According to revTPSS, FeSe2 (space group P-3m1) (remark: not the ground state; doubtful: it includes the strain energy of another functional's geometry) has an E − E(Pnnm) of 150.5 meV per atom.